Q: What does PBE+D3(BJ) give for MoNbS2Se2 (space group P-6m2) (cell parameters taken from MoReS2Se2)?
A: The computed band-gap energy is 0.00 eV.